PBE run on monoclinic AgNi₂Pt₆Fe₃ (space group C2/m, No. 12), (010) in-plane biaxial strain of +2.4% finished: near-Fermi-level density of states (DOS, window half-width ≈ 0.4 eV) = 0.939 states/eV per atom, spin polarisation of the electronic states near the Fermi level = -51.97 %, highest spin moment of any atom = 3.238 μ_B, E_strain = 17.07 meV atom⁻¹, direction-averaged in-plane stress σip (positive for tension) = 7.849 GPa
PET-OMat-S (machine-learned potential) run on WCo3Si8 (space group Cmmm) finished: GH = 29.89 GPa, Hill-averaged Young's modulus = 84.15 GPa